Calculated properties

| compound | symmetry | functional | result |
|---|---|---|---|
| YRh₆Si₃B | P6̄m2 | GGA-PBEsol | Allen–Dynes logarithmic average frequency 21.1 meV; twice the first moment of the Eliashberg function α²F(ω) 193 meV² |
| TeI | P-3m1 | vdW-DF-cx | total magnetic moment per atom 0.00 μ_B/atom |
| HfZr5 | P-62m | a learned potential, quasi-harmonic to first order, on a structure that the potential relaxed and DFT didn't | α_c (300 K, MLIP) 9.1 ppm/K |
| YIn₂ | Imma | PBEsol, quasi-harmonic to first order | mean linear thermal expansivity at 300 K calculated with the PBEsol functional 15.3 ppm/K; PBEsol mean coefficient of linear thermal expansion (CLTE) between 300 and 1000 K 15.8 ppm/K; thermodynamic Gruneisen parameter γ_th from PBEsol at T = 300 K 1.72; PBEsol thermal pressure coefficient at 300 K 2.83 MPa/K |
| TlCuZrSe3 | Cmcm | r2SCAN meta-GGA | r2SCAN high-frequency relative permittivity 11.35 |
| BaPd₂H₄ | I4/mmm | r2SCAN meta-GGA | total magnetic moment per atom 0.00 μ_B/atom |
| KLuF₄ | Cmcm | r²SCAN+rVV10 | total magnetic moment per atom 0.00 μ_B/atom |
| Ba₈(BrO₃)(O₂)₂Br₁₁ | Cm | r²SCAN+rVV10 | ΔE_f -2.16 eV atom⁻¹ |
| Y₆WO₁₂ | R3̄ | r2SCAN meta-GGA | total magnetic moment per atom 0.00 μ_B/atom |
| IrSbTe | P2₁3 | HSE06 hybrid DFT | calculated bandgap 1.26 eV |
| (H₃O)PbI₃ | R3 | GGA-PBE | density 3.93 g cm⁻³; energy above the convex hull of competing phases 26 meV/atom; crystal binding energy relative to isolated atoms 2.75 eV atom⁻¹ |
| CaMg₂P₂ | P3̄m1 | an optimally tuned hybrid (PBE-based) | calculated direct–fundamental bandgap difference (optimally tuned hybrid functional) 1.13 eV; tuned short-range Fock exchange fraction α 26.3 %; spread of the Wannier function used for tuning 3.02 Å² |
| K₂GaAs₂ | Pnma | r²SCAN+rVV10 | calculated E_g (direct) 1.51 eV |
| Cs₂TlSbI₆ | R3̄ | r²SCAN+rVV10 | V/N 47.2 A^3/atom |
| Hg₃O | C2/c | rev-vdW-DF2 | V/N 24.7 A^3/atom |
| Pb5Te4Se | R-3m | r²SCAN+rVV10 | V/N 33.1 A^3/atom |